{"formula": "orthorhombic BiBa4S2", "sg": "Cmcm", "xc": "r²SCAN+rVV10", "ΔE_f [eV/atom]": -1.79}
{"formula": "CoMo17N36", "sg": "R3m", "xc": "DFT-r2SCAN", "ΔE_f [eV/atom]": -0.32}
{"formula": "Sc4Ag3Zn", "sg": "P4/mmm", "xc": "DFT-r2SCAN", "ΔE_f [eV/atom]": -0.30}
{"formula": "orthorhombic Al2InN3", "sg": "Cmc2_1", "xc": "HSE06+D3", "ΔE_f [eV/atom]": -1.06}
{"formula": "monoclinic Sn8Ti16O47Te", "sg": "Cm", "xc": "r²SCANh", "ΔE_f [eV/atom]": -2.70}
{"formula": "rhombohedral SnCa3Se4", "sg": "R-3m", "xc": "r²SCAN+rVV10", "ΔE_f [eV/atom]": -1.84}
{"formula": "triclinic Bi16Al31MoSb16", "sg": "P1", "xc": "HSEsol", "ΔE_f [eV/atom]": -0.08}
{"formula": "tetragonal ZnPr2BaS5", "sg": "I4/mcm", "xc": "DFT-r2SCAN", "ΔE_f [eV/atom]": -2.10}
{"formula": "L12 In3Y", "xc": "r²SCAN+rVV10", "ΔE_f [eV/atom]": -0.55}
{"formula": "rhombohedral InAsO3", "sg": "R3m", "xc": "DFT-r2SCAN", "ΔE_f [eV/atom]": -1.52}
{"formula": "InGe6Te8", "sg": "R-3", "xc": "r²SCAN+rVV10", "ΔE_f [eV/atom]": -0.03}
{"formula": "orthorhombic Al8Co2Fe", "sg": "Immm", "xc": "DFT-r2SCAN", "ΔE_f [eV/atom]": -0.28}